Q: What does PBEsol give for the Ta vacancy on Si-terminated C40 TaSi2(10-12) (ideal cut, lowest-energy termination) (remark: the same calculation in r2SCAN missed its lab check on pure metals' adatoms; a lower path may exist; uses lower magnetic states in which it wasn't relaxed; this ideal face wouldn't be stable in equilibrium)?
A: The migration energy Em for motion along [010] is 3.83 eV and the Ea of diffusion ∥ [010], formation energy included, stoichiometric crystal at 300 °C is 5.12 eV.

Q: What does PBEsol + Landauer transport give for Cl substituting for Si at the (011) twin boundary in MnP-type NiSi (3.01 solute atoms per nm²) (remark: the same calculation in r2SCAN missed its lab check on pure metals' clean boundaries; may not be converged)?
A: The solute-induced increase in specific grain boundary resistance is 0.25 fΩ m², the AR is 2.03 fΩ m², the average probability of electron reflection is 53.7 % and the Landauer–Büttiker conductance per unit area is 0.2640 ×10¹⁵ S/m².

Task: estimate the r2SCAN result for an O atom (bonded to 2 In and 2 Zn; 2.99 Å from the defect) at interstitial H (charge -1; as a hydroxyl; nearest metals Zn at 2.0 Å, In at 2.4 Å, In at 2.7 Å, In at 2.7 Å and In at 3.0 Å) in indium zinc oxide (amorphous, 1 In per 1 Zn) (remark: not checked against measurements; a learned potential made the glass; metals trap two of the electrons, and in HSE06 such forms are almost never as stable as charge +1; without the cell's charged background, about 0.2 eV higher per unit of positive charge; with the core hole its sign may differ).
Answer: O 1s XPS binding energy shift (initial-state approximation) referenced to the mean of all O sites in the defect-free film -0.02 eV and initial-state chemical shift of the O 1s XPS binding energy from the same atom's defect-free value 0.06 eV

Task: estimate the r2SCAN+rVV10 result for a free-standing (001) film of 2 cation layers cut from tetragonal (P42/nmc) HfO2 (indexed on a 3.6 × 3.6 × 5.2 Å cell, in-plane lattice relaxed, with areas as cut, bare, held to its symmetry) (remark: not checked against measurements; keeps its phase only while its symmetry is held; the k-mesh can miss a band edge).
Answer: ionization energy averaged over both surfaces 8.76 eV, electron affinity E_vac − EC (avg. of both sides) 3.15 eV and calculated electronic band gap (counting any surface states) 5.6 eV

Q: What does harmonic transition-state theory on optB88-vdW//rev-vdW-DF2 give for the reaction CH2NH2* → CH2NH* + H* on Mo/N-terminated β-Mo2N(001) (remark: the same calculation in rev-vdW-DF2 missed its lab check on barriers; the program warned about an electronic state)?
A: The log10 k_fwd (s⁻¹) at 200 °C is 3.3, the log10 k_fwd (s⁻¹) at 300 °C is 4.9 and the log10 k_fwd (s⁻¹) at 400 °C is 6.1.

Q: What does LDA give for Ca and Si co-doped wurtzite AlN (8.33% and 8.33% of cation sites, respectively) ((0001) film at -3% biaxial strain, one quasi-random Al40Ca4Si4N48 cell, single domain) (remark: not checked against measurements)?
A: The elastic stiffness coefficient c11 (Voigt notation) is 392 GPa, the elastic stiffness coefficient c12 (Voigt notation) is 172 GPa, the elastic stiffness coefficient c13 (Voigt notation) is 122 GPa, the elastic stiffness coefficient c33 (Voigt notation) is 400 GPa and the elastic stiffness coefficient c44 (Voigt notation) is 83 GPa.

Q: What does r2SCAN-D4//ωB97X-D3(BJ) give for the formation of the InCl2(AsH3)⁺/Cl⁻ ion pair in electron collisions with free InCl3(AsH3) molecules (remark: not checked against measurements)?
A: The thermochemical reaction threshold ΔE(0 K) is 7.37 eV.

Q: What does HSE06-D3(BJ)//r2SCAN+rVV10 give for the reaction RuCpEt(CO)2 → Ru(C5H5)(CO)2* + Et* (RuCpEt(CO)2 = dicarbonyl(cyclopentadienyl)(ethyl)ruthenium) on hydroxylated ZrO2(-111) in the monoclinic phase, with 4.5 bridging OH/nm² (1.33 nm² cell) (remark: not checked against measurements)?
A: The adsorbed-product state energy with respect to the isolated reactants is 0.03 eV.

Q: What does DD-RSH-CAM give for P on Se's site in α-GeSe (Pnma) (remark: this method missed its lab check)?
A: The highest stable charge state is 0.00 e and the lower limit of the stable charge states is -1 e.

Task: estimate the harmonic transition-state theory on rev-vdW-DF2 result for the splitting of surface-bound SiHBr2 into surface-bound SiHBr and one bromine adatom on the silicon/titanium-terminated (131) face of C54 TiSi2 (a-axis shortest, c-axis longest) (remark: this method missed its lab check on barriers).
Answer: log10 k_fwd (s⁻¹) at 200 °C 12.3, log10 k_fwd (s⁻¹) at 300 °C 12.4, log10 k_fwd (s⁻¹) at 400 °C 12.5 and common logarithm of the rate constant of the back reaction in s⁻¹ per site, at 300 °C and unit coverages 5.5

Q: What does ωB97X-D3(BJ) give for gaseous Ni(CNMe) (name: (methyl isocyanide)nickel)?
A: The ZPE is 1.286 eV, the lowest harmonic wavenumber ν̃_min is 98 1/cm and the highest harmonic frequency is 3146 1/cm.

Q: What does LC-ωPBE-D3(BJ)/SMD//B3LYP-D4 with no outer waters give for the aqueous equilibrium [SnF5(OH)]²⁻ + HF ⇌ [SnF6]²⁻ + H2O (remark: not checked against measurements, and ωB97M-V/SMD's mean absolute error on binding constants is 8.1 log units)?
A: The common logarithm of the reaction equilibrium constant at 25 °C is 8.1.

Q: What does TASK on r2SCAN geometries give for SiGe:Sb (F-43m, [Sb] = 1.5×10²¹ cm⁻³, 6.25% of the Ge sublattice) (ordered alloy, periodic array of neutral dopants, at the undoped r2SCAN lattice, no spin-orbit coupling) (remark: not checked against measurements; the sampled k-points may miss some valleys)?
A: The Fermi level relative to the conduction band minimum is 0.374 eV.

Q: What does r2SCAN+rVV10 give for the tetragonal (P42/nmc) phase of Hf0.5Zr0.5O2 with cation-site La on 6.25% of cation sites and anion-site F on 3.12% of anion sites (stress-free, one quasi-random Hf15Zr15La2O62F2 cell)?
A: The effective number of nearest neighbors of La is 7.8, the average bond length of La is 2.417 Å, the effective number of nearest neighbors of Hf is 6.6, the average bond length of Hf is 2.138 Å, the effective number of nearest neighbors of Zr is 6.6 and the average bond length of Zr is 2.151 Å.

Task: estimate the r2SCAN+rVV10 result for the reaction O-H* + Al(OiPr)3 → O-Al(OiPr)2* + iPrOH (first ligand exchange) on α-Al2O3(0001), hydroxylated, 15.3 bridging OH groups/nm² (1.37 nm² cell).
Answer: TS distance between the H and O atoms that become bonded 1.74 Å, TS distance between the Al and O atoms that become bonded 1.79 Å, R(O-H) in the transition-state geometry, bond broken 0.99 Å, R(Al-O) in the transition-state geometry, bond broken 1.75 Å and lower limit of the transition-state imaginary frequency 922 1/cm

Q: What does HSE06 on r2SCAN geometries give for a Zn atom (bonded to 4 O; 2.40 Å from the defect) at interstitial H (charge +1; as a hydroxyl; nearest metals Zn at 2.4 Å, Zn at 2.5 Å, Zn at 2.6 Å, In at 2.8 Å and In at 3.6 Å) in amorphous In-Ga-Zn-O (In:Ga:Zn = 4:2:3) (remark: such values missed their lab check; a learned potential made the glass; includes a lasting rearrangement of the glass)?
A: The ⁶⁷Zn C_Q is 23.1 MHz.